First-principles data

[LDA] Tl2ClBr (R-3m), (11-20) surface, 9.1 Å film (remark: doubtful: it includes the strain energy of another functional's geometry): surface energy per unit area = 0.22 J/m2
[GGA-PBE] RuTiSi (001) (Pnma), 3.6 Å film: surface energy per unit area = 2.27 J/m2
[PET-OMAD-S (machine-learned potential)] TaTiSi4 (010) (Amm2), 5.3 Å film: surface energy per unit area = 2.11 J/m2
[PET-OMat-S (machine-learned potential)] Ga4AlP2As3 (R3m), (11-20) surface, 5.9 Å film: surface energy per unit area = 0.67 J/m2
[GGA-PBEsol] TiSi (Cmmm), (100) surface, 10.9 Å film: surface energy per unit area = 1.73 J/m2
[GGA-PBE] Zr2Co2PSb (R3m), (11-20) surface, 8.3 Å film: surface energy per unit area = 1.75 J/m2
[GGA-PBE] W2NbSi6 (001) (C2/m), 18.1 Å film: surface energy per unit area = 2.51 J/m2
[MACE-MPA-0 (machine-learned potential)] orthorhombic NiGe (010), 7.0 Å film: surface energy per unit area = 1.34 J/m2
[GGA-PBE] rock-salt NaCl (001) (Fm-3m), 8.4 Å film (remark: doubtful: it includes the strain energy of another functional's geometry): surface energy per unit area = 0.13 J/m2; vs experiment: surface energy 0.3 J/m² ((001) face, extrapolated to 0 K, cleavage or contact angle)
[RPBE] Cr2WTiC2 (110) (P4mm), 8.5 Å film (remark: doubtful: it includes the strain energy of another functional's geometry): surface energy per unit area = 1.74 J/m2
[GGA-PBE] β-ZnP2 (001), 11.2 Å film: surface energy per unit area = 0.67 J/m2
[PBE+D3] β-Ga2O3 (C2/m), (100) surface, 17.9 Å film (remark: doubtful: it includes the strain energy of another functional's geometry): surface energy per unit area = 0.79 J/m2
[r²SCAN] tetragonal CsO2 (100), 11.2 Å film (remark: doubtful: it includes the strain energy of another functional's geometry): surface energy per unit area = 0.24 J/m2
[EAM (force field)] Mo2W5 (100) (Fmmm), 6.4 Å film: surface energy per unit area = 2.84 J/m2
[GGA-PBEsol] CdBaPF (100) (P4/nmm), 6.4 Å film: surface energy per unit area = 0.75 J/m2
[GGA-PBEsol] Cu2SrS2 (100) (I4/mmm), 11.2 Å film: surface energy per unit area = 0.91 J/m2
[LDA] anti-Ruddlesden–Popper Bi2Ca4O (100), 7.1 Å film (remark: doubtful: it includes the strain energy of another functional's geometry): surface energy per unit area = 1.13 J/m2
[PET-OMat-S (machine-learned potential)] Ba (Fm-3m), (111) surface, 10.7 Å film: surface energy per unit area = 0.19 J/m2
[GGA-PBEsol] SbVSe4 (110) (Imma), 7.7 Å film: surface energy per unit area = 0.21 J/m2
[PET-OMAD-S (machine-learned potential)] Zn2SSe (P3m1), (11-20) surface, 9.9 Å film: surface energy per unit area = 0.38 J/m2
[SevenNet-l3i5 (machine-learned potential)] KO4Br (001) (I4_1/a), 9.8 Å film: surface energy per unit area = 0.12 J/m2
[MS2] beta-Si3N4 (0001), 4.4 Å film (remark: doubtful: it includes the strain energy of another functional's geometry): surface energy per unit area = 3.14 J/m2; vs experiment: Si3N4 (phase not stated): mean surface energy 1.8 J/m² (clean powder)
[GGA-PBEsol] GeSiO4 (Cmmm), (100) surface, 9.1 Å film: surface energy per unit area = 1.36 J/m2
[PET-OMAD-S (machine-learned potential)] Mo3NaSe3 (0001) (P6_3/m), 11.3 Å film: surface energy per unit area = 1.03 J/m2
[GGA-PBE] Y2SSe2 (11-20) (P-6m2), 8.8 Å film: surface energy per unit area = 0.60 J/m2
[rev-vdW-DF2] t-HfO2 (100), 3.6 Å film (remark: doubtful: it includes the strain energy of another functional's geometry): surface energy per unit area = 1.20 J/m2
[MACE-MPA-0 (machine-learned potential)] Sn8AuPd (010) (C222), 11.5 Å film: surface energy per unit area = 0.35 J/m2
[r²SCAN] ReW3 (010) (Immm), 8.9 Å film: surface energy per unit area = 3.40 J/m2
[GGA-PBEsol] Cr3NiSb4 (P-3m1), (10-10) surface, 3.4 Å film: surface energy per unit area = 1.02 J/m2
[PW91] hexagonal close-packed Al (10-10), 9.8 Å film (remark: doubtful: it includes the strain energy of another functional's geometry): surface energy per unit area = 0.76 J/m2; vs experiment: Al (Fm-3m): mean surface energy 1.14 J/m² (at 23-32% of melting temperature, possibly oxidized surface, void annealing)
[PET-MAD-S 1.6 (machine-learned potential)] Ta2O5 (Cmmm), (010) surface, 19.4 Å film: surface energy per unit area = 0.77 J/m2
[PET-OMAD-S (machine-learned potential)] Sc2S2Se (100) (I-4m2), 7.6 Å film: surface energy per unit area = 0.48 J/m2